Computed values

Task: estimate the HSE06 result for the (100) facet of Li5CuO4 in No. 2 (film 6.6 angstroms in thickness).
Answer: E_surf 0.57 J m-2

Task: estimate the r²SCAN result for the (100) facet of CaRh2Si2 in No. 139 (film 8.1 angstroms in thickness).
Answer: E_surf 1.78 J m-2

Q: What does r2SCAN+D3(BJ)-ATM give for the (110) facet of Cu2ZrS3 in No. 12 (film 10.9 angstroms in thickness)?
A: The E_surf is 0.76 J m-2.

Q: What does r2SCAN+SOC give for the (11-20) facet of WMo2Ru3 in No. 187 (film 8.2 angstroms in thickness)?
A: The E_surf is 2.79 J m-2.

Task: estimate the PBEsol result for the (101) surface of Ti3FeRh2 in P4/mmm (8.4 Å film).
Answer: E_surf 2.63 J m-2

Q: What does r2SCAN+SOC give for the (010) facet of BaCu2P4 in No. 70 (film 5.0 angstroms in thickness) (remark: doubtful: it includes the strain energy of another functional's geometry)?
A: The E_surf is 0.71 J m-2.

Task: estimate the LDA result for the (11-20) surface of BaTiSe3 in P3m1 (9.0 Å film) (remark: doubtful: it includes the strain energy of another functional's geometry).
Answer: E_surf 0.19 J m-2

Q: What does MACE-MPA-0 (machine-learned potential) give for the (001) facet of B1 CeSb (film 15.7 angstroms in thickness)?
A: The E_surf is 0.56 J m-2.

Task: estimate the EAM (force field) result for the (100) facet of Ti3Ag in No. 129 (film 5.7 angstroms in thickness) (remark: doubtful: the cells may differ in a second way, such as a distortion that only some of them made, so their differences needn't come from the stated change).
Answer: E_surf 1.34 J m-2

Q: What does PBEsol give for the (100) facet of Sb6S2Te7 in No. 12 (film 8.3 angstroms in thickness)?
A: The E_surf is 0.32 J m-2.

Q: What does PET-OMAD-S (machine-learned potential) give for the (11-20) facet of ordered In0.25Al0.75As0.75Sb0.25 in No. 160 (film 10.4 angstroms in thickness)?
A: The E_surf is 0.60 J m-2.

Q: What does SevenNet-l3i5 (machine-learned potential) give for the (010) facet of Hg3S2Se in No. 9 (film 19.0 angstroms in thickness)?
A: The E_surf is 0.13 J m-2.